Simulation summary

Cs₃BiSbBr₉ (space group P3m1), under uniaxial strain of +2.4% in the [1-100] direction by DFT (PBE) => conduction-band effective mass 0.46 m_e
gray selenium (Se), under uniaxial strain of -1.5% in the [11-20] direction by r2SCAN+rVV10 (remark: doubtful: it relaxed to a cell whose proportions differ from the given one's by over 8%) => conduction-band effective mass 0.20 m_e